DFT-r2SCAN gives Ca3Ir2Ga4 (C2/m) a real part of the relative permittivity at 633 nm of -0.99 and an imaginary part of the dielectric function at 633 nm of 12. DFT-r2SCAN predicts that Sc3Ru3GaGe2 (P-62m) has a minimum ruthenium–gallium bond distance d_min of 2.50 angstrom, a minimum ruthenium–germanium bond distance d_min of 2.63 angstrom and a minimum scandium–germanium bond distance d_min of 2.75 angstrom. r²SCAN+U gives Tl2FeSnF6 (Pmmn) a total magnetic moment per atom of 0.0 μB per atom. r²SCAN+rVV10 gives Ta4SeS (P4mm) a Fermi-level DOS projected onto Ta 5d orbitals (per eV per Ta atom) of 0.76, a Fermi-level DOS projected onto Se 4p orbitals (per eV per Se atom) of 0.11 and a Fermi-level DOS projected onto S 3p orbitals (per eV per S atom) of 0.12.